In4N3As (space group P3m1) (uniaxial strain ε = -3.6% along [0001]) was studied in PBEsol (remark: doubtful), where its energy difference ΔE with respect to the unstrained lattice equals 10.18 meV atom⁻¹.
Within r²SCAN+rVV10, GeSb2S2Te2 (space group R3m) is found to have an atomic volume of 27.1 A^3/atom.
Within r²SCAN+SOC, Sc2PBi (space group P6_3/mmc) ((11-20) biaxial strain, ε = +1%) is found to have an atomic volume of 22.8 A^3/atom.
Ca2LaAgF8 (space group I4/mmm) was studied in r2SCAN, where its atomic volume equals 14.6 A^3/atom.